First-principles data

formula, case, functional, remark, result
SiHI2* → SiHI* + I* on Ni/Si-terminated NiSi(111), -, RPBE//rev-vdW-DF2, not checked against measurements, reaction energy at infinite separation of the adsorbed species -0.78 eV
Al(CH3)2BrCl* dissociation to Al(CH3)BrCl* + CH3* on Al3Ta(110)-Al, -, r2SCAN+rVV10//rev-vdW-DF2, this method puts whole depositions too far uphill, reaction energy at infinite separation of the adsorbed species -0.48 eV
"hydrogen-passivated (2×1) reconstruction of the silicon (001) surface, outside the reaction site", "reaction Si2H6(g) → SiH3* + SiH3* (dissociative adsorption; SiH3 goes to the P atom and SiH3 to the Si atom) at the two atoms of one dimer (bare Si and bare P), surface supercell of 2.36 nm²", HSE06-D3(BJ)//r2SCAN+rVV10, not checked against measurements; its electronic state is in doubt, "reaction energy with the separated reactants as the zero of energy, to the product -1.16 eV"
"methylated amorphous SiO2 (a model of SiOCH), with 2.8 Si-CH3 and 1.4 OH per nm²", "reaction [CHO2]* + Ru(EtCp)2 → EtCp* + [CHO2]Ru(EtCp) (Ru(EtCp)2 = bis(ethylcyclopentadienyl)ruthenium) at a full inhibitor layer of HCOOH (bound by HCOOH + OH* → CHO2* + H2O; 1.4 per nm²), 1.45 nm² cell", ωB97M-V//r2SCAN+rVV10, not checked against measurements; one patch of a glass that a learned potential made; the slab may have a lower form, "reaction energy with the products still adsorbed, referenced to the separated reactants 1.91 eV; E(separated products) − E(separated reactants) 2.74 eV"
"Si(110), with one H on each top Si atom", "etch step (*Si)SiF3 + H2O(g) → *SiH + SiF3(OH)(g) (H2O breaking the last Si-Si back bond; once the site has reacted with 2 HF), 1.25 nm² cell", r2SCAN+rVV10, not checked against measurements; may include the relief of strain in an etched pit, net energy change from isolated reactants to isolated products -2.25 eV; ΔE_rxn from isolated reactants to adsorbed products (before desorption) -2.57 eV; desorption energy E_des of the volatile product 0.32 eV
OH* dissociation to H* and O* on the Pt(111) surface, -, optB88-vdW//rev-vdW-DF2, not checked against measurements, reaction energy at infinite separation of the adsorbed species 0.04 eV
bond cleavage in Si2H6* giving SiH3SiH2* + H* on Si-terminated C54-TiSi2(111) after preadsorption of 8.8 Br atoms nm⁻², A = 1.36 nm², rev-vdW-DF2, "not checked against measurements; the surface itself rearranges; the layer rearranges into a higher form than its reference, and a lower one may exist; an adsorbed state may be short-lived; the layer has a lower arrangement that the search missed; the search may have missed a lower arrangement of the layer; may include a further rebuilding of the surface; the layer is metastable", reaction energy at infinite separation of the adsorbed species 0.15 eV
elementary step Ru(C2H5)(CO)* + * → Ru(CO)* + C2H5* on Ru(0001), -, optB88-vdW//rev-vdW-DF2, this method puts whole depositions too far uphill, reaction energy at infinite separation of the adsorbed species 0.23 eV
elementary step AlH2(acac)* → AlH2* + acac* over the Cu(111) slab, acac: acetylacetonate, rev-vdW-DF2, this method puts whole depositions too far uphill, reaction energy at infinite separation of the adsorbed species 1.94 eV
MoOCl3* + Si(CH3)3* → MoOCl2* + SiCl(CH3)3* on Mo(110), -, r2SCAN+rVV10//rev-vdW-DF2, this method puts whole depositions too far uphill, reaction energy at infinite separation of the adsorbed species 1.51 eV
otherwise H-saturated Si(001)(2×1) containing SB steps without rebonding, "reaction Br* + H* → HBr(g) (recombinative desorption) at two neighbouring atoms of a step's edge (Ge-Br and Ge-H), surface supercell of 4.73 nm²", rev-vdW-DF2//r2SCAN+rVV10, "not checked against measurements; a state with two lone dangling bonds may have a lower, spin-polarized form", "reaction energy, final state = products on the surface before desorption 2.08 eV"
"hydroxylated m-ZrO2(-111), bridging OH coverage 4.5 nm⁻²", "reaction O-H* + RuCp2 → O-Ru(C5H5)* + CpH (RuCp2 = bis(cyclopentadienyl)ruthenium), supercell area of 1.33 nm²", HSE06-D3(BJ)//r2SCAN+rVV10, not checked against measurements, "reaction energy with the products still adsorbed, referenced to the separated reactants 0.50 eV; E(separated products) − E(separated reactants) 2.08 eV; overall reaction energy, separated reactants to separated products (annealed surface) 0.77 eV; desorption energy E_des of the gas-phase product 1.58 eV"